formula	space group	case	functional	remark	result
tetragonal niobium tungsten silicide Nb₄WSi₃	I4/mcm	-	r²SCAN	-	bulk elastic modulus 220 GPa
orthorhombic calcium cadmium oxide Ca₉CdO₁₀	Cmmm	gap: HSE06, wavelength: 589, thickness: 500	an independent-particle absorption spectrum (r2SCAN, shifted to HSE06's gap)	-	calculated offset of the absorption edge above E_g 0.66 eV; refractive index at a wavelength of 589 nm 1.90; Δn at 589 nm 0.003
triclinic La₂PbTeO₈	P1̄	-	r²SCAN	-	mean atomic volume 14 Å3/atom
rhombohedral In₁₂ZnEuSe₇S₇	R3	-	r2SCAN+rVV10	-	bulk elastic modulus 25 GPa
monoclinic La₅CsGe₂Te₄	P2₁/m	-	r²SCAN	-	mean atomic volume 36 Å3/atom
tetragonal Ru₈Gd₂CsSi₄As₄	P4/mmm	-	r²SCAN	-	mean atomic volume 22 Å3/atom
hexagonal rhenium nitride Re₃N	P6̄m2	-	r²SCAN	-	total magnetic moment per atom 0.0 μ_B/atom
LiLu2AgTe4	P-4	-	r2SCAN+rVV10	-	shear modulus μ 24 GPa; modulus of elasticity 62 GPa
tetragonal Cu₁₂Ni₄Tb₇CsSi₁₄Sb₂	P4mm	-	r²SCAN	-	shear modulus μ 57 GPa; modulus of elasticity 142 GPa
monoclinic zinc niobium sulfide ZnNb₇S₁₆	P2/c	-	r2SCAN+rVV10	the magnetic order is undecided	total magnetic moment per atom 0.0 μ_B/atom
monoclinic cerium thorium oxide CeTh₇O₁₆	C2/m	-	DD-r2SCANH with spin-orbit coupling	-	calculated bandgap energy 3.9 eV
orthorhombic GaScSiO₅	Pnma	-	HSE	-	calculated bandgap energy 5.7 eV
CsCuTiSeS2	Pnma	-	r2SCAN+rVV10	-	shear modulus μ 22 GPa; modulus of elasticity 54 GPa
rhombohedral thallium bismuth telluride TlBi₂Te₄	R3̄m	-	rev-vdW-DF2	-	calculated bandgap energy 0.0 eV
cubic lanthanum iridium oxide La₂Ir₂O₇	Fd3̄m	-	r2SCANh	-	formation enthalpy -2.2 eV atom⁻¹
hexagonal rubidium lithium scandium oxide RbLi₂Sc₃O₆	P6₃/mmc	-	r2SCAN+rVV10	-	bulk elastic modulus 116 GPa